{"compound": "tetragonal V5Se4", "space_group": "I4/m, No. 87", "system": "(1 0 1)-oriented surface, 6.2 Å slab", "method": "r2SCAN", "electron work function [eV]": 4.0}
{"compound": "YbTl3", "system": "thin film exposing the (111) face, about 8 Å thick, with lead in place of the outermost thallium", "method": "r2SCAN", "remark": "doubtful", "electron work function [eV]": 3.8}
{"compound": "CaMgS2", "system": "thin film exposing the (001) face, thickness: approx. 8 Å, indexing: ordered cell, substitution: Cu for outermost Mg", "method": "r2SCAN", "electron work function [eV]": 4.9}
{"compound": "hexagonal ZrCrGe", "space_group": "P-62m, No. 189", "system": "(10-10)-oriented surface, 11.7 Å slab", "method": "HSE06", "remark": "doubtful", "electron work function [eV]": 3.7}
{"compound": "tetragonal ZrTiCu", "space_group": "I4mm, No. 107", "system": "(1 0 0)-oriented surface, 9.2 Å slab", "method": "r²SCAN-L", "electron work function [eV]": 3.6}
{"compound": "tetragonal Hf2AgZn2", "space_group": "P4/mbm, No. 127", "system": "(1 0 0)-oriented surface, 10.0 Å slab", "method": "HSE06", "electron work function [eV]": 3.6}
{"compound": "Mg2Y3Sc", "space_group": "P4/mmm", "system": "(101) surface, 13.9 Å film", "method": "HSE06", "remark": "doubtful: the cells may differ in a second way, such as a distortion that only some of them made, so their differences needn't come from the stated change", "electron work function [eV]": 3.2}
{"compound": "MoIr5", "space_group": "C2/m", "system": "(100) surface, 12.2 Å film", "method": "r²SCAN+SOC", "electron work function [eV]": 4.9}
{"compound": "cubic YGa3", "space_group": "Pm-3m, No. 221", "system": "(1 1 1)-oriented surface, 14.6 Å slab", "method": "r²SCAN+rVV10", "electron work function [eV]": 4.1}
{"compound": "tetragonal ScZrAl", "space_group": "I4mm, No. 107", "system": "(1 1 0)-oriented surface, 11.1 Å slab", "method": "PBEsol", "electron work function [eV]": 3.6}
{"compound": "tetragonal Sr2Cu", "space_group": "I4/mcm, No. 140", "system": "(1 0 1)-oriented surface, 10.3 Å slab", "method": "HSEsol", "electron work function [eV]": 2.6}
{"compound": "tetragonal PtNi4", "space_group": "I4/m, No. 87", "system": "(1 1 0)-oriented surface, 4.0 Å slab", "method": "PBEsol+SOC", "electron work function [eV]": 4.6}
{"compound": "MgRh2Zn2", "space_group": "P4/mbm", "system": "(100) surface, 13.8 Å film", "method": "LDA", "electron work function [eV]": 4.6}
{"compound": "hexagonal YbZnSn", "space_group": "P63mc, No. 186", "system": "(10-10)-oriented surface, 15.9 Å slab", "method": "optB86b-vdW", "electron work function [eV]": 4.5}
{"compound": "tetragonal ScRhCuSi2", "space_group": "I-4m2, No. 119", "system": "(1 0 0)-oriented surface, 5.7 Å slab", "method": "PBEsol", "electron work function [eV]": 4.4}
{"compound": "Pt2SnBi", "system": "thin film exposing the (001) face, ~15 Å thick ({10-10} of the parent hexagonal lattice), outermost Bi replaced by P", "method": "r2SCAN", "electron work function [eV]": 5.4}
{"compound": "hexagonal Sc3NiGa3Ge2", "space_group": "P-62m, No. 189", "system": "(10-10)-oriented surface, 17.2 Å slab", "method": "r2SCAN", "electron work function [eV]": 3.5}
{"compound": "RhIr2Te6", "space_group": "C2/m", "system": "(100) surface, 10.0 Å film", "method": "LDA", "electron work function [eV]": 4.9}
{"compound": "Ba2CaRuO6", "space_group": "Fm-3m", "system": "(110) surface, 8.8 Å film", "method": "PBEsol", "remark": "not the ground state", "electron work function [eV]": 4.1}
{"compound": "AuZn5", "space_group": "P-62m", "system": "(10-10) surface, 12.4 Å film", "method": "PBEsol", "electron work function [eV]": 3.9}
{"compound": "monoclinic Nb2NiAs", "space_group": "P21/m, No. 11", "system": "(0 1 0)-oriented surface, 7.2 Å slab", "method": "BEEF-vdW", "electron work function [eV]": 4.1}
{"compound": "monoclinic PtNi2", "space_group": "C2/m, No. 12", "system": "(0 1 0)-oriented surface, 3.7 Å slab", "method": "HSE06", "remark": "doubtful", "electron work function [eV]": 5.0}
{"compound": "paramontroseite VO2", "system": "(1 0 0)-oriented surface, 9.3 Å slab", "method": "r2SCAN", "electron work function [eV]": 5.9, "experiment": "VO2 (P21/c): work function 4.81 eV"}
{"compound": "rhombohedral FeIr2Pd", "space_group": "R3m, No. 160", "system": "(11-20)-oriented surface, 5.4 Å slab", "method": "PBEsol", "electron work function [eV]": 5.0}